LDA run on rhombohedral AlGa4N3Sb2 [R3m, #160] finished: mean atomic volume = 16 Å3/atom
r2SCAN run on hexagonal AlNiTi [P63/mmc, #194] finished: DOS within ~0.2 eV of E_F = 0.757 states/eV per atom
SOGGA run on tetragonal NiCaC [P42/mmc, #131], in the unit cell of CaNiN finished: lowest optical-branch frequency at the BZ center (negative for an imaginary mode) = 112.0 1/cm
r2SCAN+SOC run on Si4GeC3 [Cm] finished: DOS within ~0.4 eV of E_F = 0.149 states/eV per atom